Within rev-vdW-DF2 on r²SCAN+rVV10 geometries, the reaction Si-O + HBr → Si-Br + H-O of one molecule with one Si-O bond in porous organosilicate glass (SiCOH) with two methyl groups to three Si (modelled as Si27C18O45H54) (at one 1.61 Å bond picked as typical, with the attacked Si bonded to 4 O, and the leaving O to 2 Si at an angle of 143° to the bond) (remark: not checked against measurements; the glass is a bond-switching model) is found to have an initial-state energy (molecule next to the bond) referenced to the free gas and the bare glass of -0.38 eV. The reaction Si-C + HF → Si-F + H-C of one molecule with one Si-C bond in amorphous hydrogenated silicon carbonitride (a-SiCN:H) containing 39 at.% hydrogen (Si36N22C28H54 model) (scission of one 1.92 Å bond chosen for its low-lying transition state, with 2 N and 2 C around the attacked silicon and 1 H and 3 Si around the leaving carbon, whose other bonds lie 93°, 102° and 146° from it) was studied in r²SCAN+rVV10 (remark: not checked against measurements; the glass is a bond-switching model), where its initial-state energy (molecule next to the bond) referenced to the free gas and the bare glass equals -0.38 eV. Within PBE0-D3(BJ) on r²SCAN+rVV10 geometries, the reaction Si-CH3 + HF → Si-F + CH4 of one molecule with one Si-CH3 bond in amorphous hydrogenated silicon carbide (a-SiC:H) containing 42 at.% hydrogen (Si40C44H60 model) (one typical scissile bond (1.88 Å), attack at Si bearing 1 H and 3 C, leaving-group C attached to 3 H and 1 Si at 109°, 111° and 115° to the scissile bond) (remark: not checked against measurements; the glass is a bond-switching model) is found to have an initial-state energy (molecule next to the bond) referenced to the free gas and the bare glass of 0.23 eV. Within rev-vdW-DF2 on r²SCAN+rVV10 geometries, the reaction Si-O + NH3 → Si-NH2 + H-O of one molecule with one Si-O bond in phosphorus-doped oxide (PSG) with 1 P per 8 Si (Si32P4O74 cell) (r(Si–O) = 1.65 Å, θ(Si–O–P) = 153°, one bond selected for low E_TS, attacked Si CN = 4 (O), leaving O CN = 1 (P) + 1 (Si)) (remark: not checked against measurements; the glass is a bond-switching model) is found to have an initial-state energy (molecule next to the bond) referenced to the free gas and the bare glass of -0.57 eV. Within r²SCAN+rVV10, the reaction Si-O + H2O → Si-OH + H-O of one molecule with one Si-O bond in non-crystalline Si2N2O (single typical site: bond length 1.61 Å, Si under attack with 3 O and 1 N neighbors, departing O with 2 Si neighbors and a bond angle of 122°) (remark: not checked against measurements; a learned potential made the glass) is found to have an initial-state energy (molecule next to the bond) referenced to the free gas and the bare glass of -0.22 eV. The reaction B-O + HF → B-F + H-O of one molecule with one B-O bond in BPSG oxide with atomic ratios B/Si = 3/14 and P/Si = 2/14 (simulation cell Si28B6P4O75) (one site selected for a low-lying product, d(B–O) = 1.35 Å, ∠B–O–Si = 134°, attacked B with 3 O neighbors, leaving O with 1 B and 1 Si) was studied in r²SCAN+rVV10 (remark: not checked against measurements; the glass is a bond-switching model), where its initial-state energy (molecule next to the bond) referenced to the free gas and the bare glass equals -0.50 eV. Within PBE0-D3(BJ) on r²SCAN+rVV10 geometries, the reaction Si-F + NH3 → Si-NH2 + HF of one molecule with one Si-F bond in fluorinated silicate glass (SiOF) containing 7 at.% F (Si36F8O68 cell) (at one typical bond of length 1.58 Å, where the Si under attack is bound to F at 1.58 Å and three O at 1.61, 1.61 and 1.61 Å, and the departing F to 1 Si) (remark: not checked against measurements; the glass is a bond-switching model) is found to have an initial-state energy (molecule next to the bond) referenced to the free gas and the bare glass of -0.51 eV. The reaction Si-N + CH3OH → Si-OCH3 + H-N of one molecule with one Si-N bond in hydrogenated amorphous silicon nitride (SiN:H) with 20% H (modelled as Si44N62H26) (at one 1.74 Å bond picked as typical, with the attacked Si bonded to 1 H and 3 N, and the leaving N to 3 Si at angles of 111° and 126° to the bond) was studied in r²SCAN+rVV10 (remark: not checked against measurements; the glass is a bond-switching model), where its initial-state energy (molecule next to the bond) referenced to the free gas and the bare glass equals 1.34 eV.